Computed values

[LAK ΔSCF on r2SCAN geometries] amorphous Ga2O3, O atom (neighbours Ga at 1.83 Å (which has 4 O), Ga at 1.85 Å (4 O), Ga at 1.85 Å (4 O)), defect-free, quenched sample 8 (remark: not checked against measurements; a learned potential made the glass): O 1s core-level shift (CLS) from the mean O binding energy in the pristine film = 0.64 eV
[DFT-HSE06] baddeleyite (ZrO₂), substitutional C on the O site adjacent to substitutional Sc on the Zr site, charge 0, spin 1/2, on the O site with 3 Zr at a mean 2.09 Å, about C1 symmetry, nucleus: O with 4 Zr at 2.12 to 2.30 Å, 2.64 Å from the atom with the most spin (remark: this charge is never the stable one): ¹⁷O hyperfine coupling (Axx + Ayy + Azz)/3 = -19.7 MHz, anisotropic ¹⁷O hyperfine coupling constant b (A∥ = a + 2b) = -4.88 MHz, CQ(¹⁷O) = -0.79 MHz, asymmetry of the EFG tensor = 0.57, site spin magnetisation (Voronoi-cell integration) = 0.037 electrons, s contribution to the site's PAW-sphere spin magnetisation = 0.002 electrons
[r2SCAN+rVV10 with HSE06 band edges] orthorhombic GeSe, substitutional Nb on the Ge site: zero-phonon energy for electron capture at a centre of charge +1 = 0.90 eV, reorganisation energy λ for electron capture by a centre of charge +1 = 0.57 eV, average phonon energy for electron capture in charge state +1 = 10 meV, Huang–Rhys factor (lower bound) for electron capture in the +1 charge state = 56.1, configuration-coordinate crossing-point barrier for electron capture by the +1 charge state = 0.05 eV
[PBEsol ΔSCF on r2SCAN+rVV10 geometries] clean surface of HfO₂ in the amorphous phase, S atom (in C2H5S; bonded to C, and to Hf of the surface) of reacted EtSH (split into C2H5S (on Hf) and H (on O)), surface concentration Γ = 0.84 nm⁻² (remark: its lab check passed, but had no case like this; one small patch, and a learned potential made the glass; other products may be lower): BE(S 2p3/2) relative to E_vac of the surface prior to adsorption (single-line experimental calibration) = 166.57 eV
[r2SCAN on PBEsol geometries] Rh (Fm3̄m), randomly distributed Mo_Rh substitutional defects, defect-to-lattice-site ratio 2.9:100: N(EF) = 1.1 states/(eV atom)
[PBEsol on HSE06 geometries] HfO₂-on-silicon system with (001) substrate orientation, O vacancy (charge +2; 3.2 Å into the amorphous HfO2 from the interface; nearest its centre are Hf at 2.3 Å, Hf at 2.4 Å and O at 2.5 Å) in a stack (remark: atoms' shifts narrowly missed their lab check; one small model of the interface): defect-induced chemical shift of the oxygen 1s binding energy (initial state, one atom, higher-valued of 2 environments at 3.2 Å from the defect centre) = 0.55 eV, initial-state Hf 4f core-level shift (CLS) in binding energy due to the defect for a single atom at 3.6 Å from its centre (lower in value of 2 inequivalent sites there) = 0.53 eV, defect-induced chemical shift of the hafnium 4f binding energy (initial state, one atom, higher-valued of 2 environments at 3.6 Å from the defect centre) = 0.66 eV, defect-induced initial-state O 1s core-level shift for one atom 3.7 Å from the defect center = 0.55 eV, defect-induced initial-state O 1s core-level shift for one atom 4.0 Å from the defect center = 0.19 eV
[ωB97M-V/SMD//B3LYP-D4] cleavage of the Ge-H bond in Ge(GeH₃)₃-H (Ge cluster model) by aqueous NH₂O⁻, 3 extra explicit H2O, [etchant] = 1 M, direct route, no adduct (remark: this method missed its lab check; the change with temperature is unreliable; ωB97M-V's barriers for Ge and SiGe are far above those from measured etch rates): overall free-energy barrier ΔG‡ (80 °C, largest climb from the reactants or any earlier minimum) = 131.6 kJ mol⁻¹, log10 of the pseudo-first-order Eyring rate constant per bond in s⁻¹ at 80 °C and 1 mol/L etchant = -6.6
[optB88-vdW//rev-vdW-DF2] surface reaction of acac ligands with adsorbed H₂O to adsorbed Hacac and OH on Ir(100), Hacac: acetylacetone (enol), acac: acetylacetonate (remark: not checked against measurements): reaction energy with each species adsorbed separately = -0.31 eV
[DFT-PBEsol] grain boundary diffusion of Ge in bcc Mo along the Σ5(310)[001] symmetric tilt boundary (remark: the same calculation in r2SCAN missed its lab check): relative energy of substitutional Ge, referenced to the most stable Ge state there = 0.00 eV, relative energy of the Ge interstitial or interstitialcy, referenced to the most stable Ge state there = 1.05 eV
[RPBE//r2SCAN+rVV10] Si₀.₅Ge₀.₅(100)-(2×1), with one Cl on each dimer atom, etch step Cl2(g) → 2 Cl (together on the site's own Si), with the surface's Ge-Si (the named bond) and Si-Cl parted, and Ge-Cl formed (the first reaction of Cl2 near the Si-Ge back bond of (*Ge)(*Si)SiCl2; once the site has reacted with 1 Cl2), A = 1.22 nm² per surface cell (remark: r2SCAN+rVV10 missed its lab check on barriers; a higher saddle may lie on the way; another bond may react more easily; includes the strain of a crowded layer; one random arrangement of the alloy): energy barrier from the adsorbed state = 1.24 eV, transition state energy with respect to the separated reactants = 1.38 eV, backward reaction barrier = 2.02 eV, overall activation energy, taken as the largest climb from any state to a later one = 1.38 eV
[RPBE//r2SCAN+rVV10] surface-fluorinated monoclinic HfO₂(1̄11) (F coverage: 18.3 atoms/nm²), reaction Hf* + 4 F* + 3 HBr(g) → Hf vacancy + HfFBr3(g) + 3 HF(g) at a top Hf atom (originally bonded to 6 F; already out on the surface, 6.3 Å from its lattice site), after surface restructuring, in a cell of 1.31 nm² (remark: r2SCAN+rVV10 missed its lab check on which materials etch; the surface has many rebuilt forms, and lower ones may exist; the surface is metastable, as it has a lower form): net reaction energy per atom removed = 1.59 eV
[harmonic transition-state theory on rev-vdW-DF2] Mo(NH)I* → Mo(HI)N* on the Mo/N-terminated β-Mo₂N(001) surface (remark: this method missed its lab check on barriers; the program warned about an electronic state; a lower path, on which other bonds change too, may exist): log10(k1/s⁻¹), forward step, T = 200 °C = -17.6, log10(k1/s⁻¹), forward step, T = 300 °C = -12.3, log10(k1/s⁻¹), forward step, T = 400 °C = -8.5
[optB88-vdW//rev-vdW-DF2] Ru(cymene)(tmm) adsorbed on Ru(0001) precovered with 1.9 tmm per nm², 1.59 nm² cell, cymene: p-cymene, tmm: trimethylenemethane (remark: the same calculation in rev-vdW-DF2 missed its lab check on clean surfaces): adsorption energy (negative values indicate binding) = -1.29 eV
[r2SCAN+rVV10] Ti(OiPr)4 adsorbed on bare Pd(111), molecularly adsorbed at 0.61 per nm²: Bader net charge on the adsorbed molecule or its fragments = 0.08 e, work function shift upon adsorption = -1.54 eV
[spin-polarized r2SCAN+rVV10 on geometries relaxed without spin] zero-bias junction of FE Hf₀.₅Zr₀.₅O₂(001) (Pca2_1) with O-terminated RuO₂(100) on both sides, 8 cation planes thick, ordered alloy, rutile RuO2 strained to fit the film, abrupt single-domain model, polarization counted from cubic fluorite, with 1/2 O removed and 1/2 F added for each outermost cation at its top interface, at the bottom electrode (remark: the same calculation in r2SCAN+rVV10 missed its lab check; an electrode reconstructed; sensitive to spin; includes any change in the interface's bonding): change in electron Schottky barrier height on polarization reversal (P away from minus toward the electrode) = 1.73 eV
[B3LYP-D4/C-PCM] the first transition state in the aqueous cleavage of the Si-O bond of Si(OH)F2-OSiH3 (a cluster model of SiO2) by HF, no further explicit waters, etchant at 1 mol/L, associative path; at this point: Si-F forms and H transfer: d(Si–O) for the bond to the leaving group = 1.595 angstrom, magnitude of the imaginary frequency ν‡ = 750 cm-1, forming Si–F bond distance = 2.160 angstrom, angle between the forming bond and the leaving-group bond = 87 deg
[r2SCAN + T-matrix and Boltzmann transport] bixbyite In2O3 (Ia-3), Ru on In's site, S6-symmetric In site, charge +2, 3 unpaired electrons, no free-carrier scattering, 1e20 defects/cm³ (remark: this method missed its lab check on dopants that give free carriers; the defect's scattering is probably a little low; leaves out scattering by the defect's spin or reorientation; the change in the bonds probably reaches beyond the atoms calculated): 200 K lattice thermal conductivity = 20.5 W/mK, 400 K lattice thermal conductivity = 9.12 W/mK, 600 K lattice thermal conductivity = 6.12 W/mK
[DFT-r2SCAN] A-La₂O₃, substitutional B on the La site (remark: this charge state isn't settled): Q_Bader(B), q = +3 = 2.40 e, Q_Bader(B), q = +2 = 2.40 e, Q_Bader(B), q = 0 = 2.38 e, Q_Bader(B), q = -1 = 2.38 e, Q_Bader(B), q = -4 = 0.12 e
[r2SCAN+rVV10] p(2×2) asymmetric-dimer reconstruction of clean Ge(100), surface Ge atom (bonded to 3 Ge, and to N of the adsorbate; 0.3 Å below the adsorbate-free surface's top heavy atom) beside the adsorbed product of the step SiH3(NiPr2) → SiH3* + NiPr2*, surface concentration Γ = 0.78 nm⁻² (remark: the product may have lower forms): shortest Ge–Ge bond length = 2.48 angstrom, longest Ge–Ge bond length = 2.51 angstrom, surface–adsorbate Ge–N bond length = 1.85 angstrom
[RPBE + harmonic transition-state theory on rescaled rev-vdW-DF2 geometries and vibrations] out-diffusion of carbon at the (100) face of tungsten, θ_C = 1.2 nm⁻², IS: lowest subsurface minimum at depth ≤ 2.15 Å, FS: lowest on-surface minimum (remark: the same calculation in rev-vdW-DF2 missed its lab check): lg(k/s⁻¹) at 200 °C = 6.7, lg(k/s⁻¹) at 300 °C = 7.8, lg(k/s⁻¹) at 400 °C = 8.6
[DD-PBE0 on HSE06 geometries] zinc-blende GaAs (F-43m), Se on As's site next to a vacancy of Ga, charge 0, spin 1, about Cs symmetry, nucleus: As with 4 Ga at 2.45 to 2.47 Å, 4.08 Å from the atom with the most spin, mean of 2 alike (remark: the ground state is unsure): quadrupole coupling constant e²qQ/h of ⁷⁵As = 13.4 MHz, site spin magnetisation (Voronoi-cell integration) = 0.047 electrons
[transition-state theory on HSE06-D3(BJ)//r2SCAN+rVV10] Si(110), with one H on each top Si atom, etch step (*Si)SiF3 → *SiF + SiF2(g) (SiF2 leaving; once the site has reacted with 2 HF), 1.25 nm² cell (remark: r2SCAN+rVV10 missed its lab check on barriers; a lower path may exist): log10(k/s⁻¹) for barrier crossing at 25 °C = -17.7, log10(k/s⁻¹) for barrier crossing at 250 °C = -4.3, log10(k/s⁻¹) for barrier crossing at 600 °C = 2.9
[B3LYP-D4/C-PCM] first transition state in the aqueous acid hydrolysis of the Si-O bond of Si(OH)F₂-OSiH₃ (a cluster model of SiO₂) with H₃O⁺, no further explicit waters, etchant at 1 mol/L, associative path; at this point: Si-O forms and H transfer: d(Si–O) for the bond to the leaving group = 1.718 angstrom, magnitude of the imaginary frequency ν‡ = 94 cm-1, forming Si–O bond distance = 2.403 angstrom, angle between the forming bond and the leaving-group bond = 71 deg
[DFT-r2SCAN] a-InZnO (In:Zn = 1:5), O atom (bonded to 1 In and 3 Zn; 3.89 Å from the defect) at interstitial H (charge +1; as a hydroxyl; nearest metals Zn at 2.4 Å, Zn at 2.4 Å, Zn at 2.5 Å, Zn at 2.8 Å and Zn at 2.8 Å) (remark: such values missed their lab check; a learned potential made the glass): nuclear quadrupole coupling constant C_Q of ¹⁷O = 3.40 MHz, asymmetry ηQ of the quadrupole coupling tensor = 0.73